DFT results

* niobium disulphide (NbS2) (space group R-3m): rev-vdW-DF2 volume 19.5 Å³/atom
* YLiMg2 (space group P4/mmm), superlattice period 1 + 1: MACE-MPA-0 (machine-learned potential) volume 24.3 Å³/atom
* SnIr4Sc2Ge (space group P4/mmm), superlattice period 1 + 1: PBEsol volume 15.6 Å³/atom
* InAuCuZr3 (space group Pmma), superlattice period 2 + 2: PET-MAD-S 1.6 (machine-learned potential) volume 19.6 Å³/atom
* Li4CaPbP2H2 (space group Amm2), 1 + 1 superlattice: WC density of states within about 0.4 eV of the Fermi level 0.095 states/eV per atom
* Hg3ZnSe2Te2 (space group P3m1): PBEsol shear modulus (Hill average) 15.20 GPa, Young's modulus (Hill average) 41.22 GPa, elastic constant C11 67.26 GPa, elastic constant C12 39.60 GPa, elastic constant C13 32.69 GPa, elastic constant C33 85.78 GPa
* AuCsS2 (space group P4/mbm): MS1 theoretical band gap 1.56 eV
* Al4In2YGd (space group P4/mmm), superlattice period 2 + 2: PET-OMat-S (machine-learned potential) formation energy -0.38 eV/atom
* MoVC2 (space group P3m1), superlattice period 2 + 2: PBEsol formation energy -0.16 eV/atom
* Nb5RuGe2 (space group P-4m2): HSE06 formation energy -0.50 eV/atom
* BiPbSnSbO4Cl2 (space group Cm), superlattice period 2 + 2: LDA (remark: doubtful: it includes the strain energy of another functional's geometry) formation energy -1.51 eV/atom
* Sc2AsS (space group R-3m): RPA@r2SCAN formation energy -1.81 eV/atom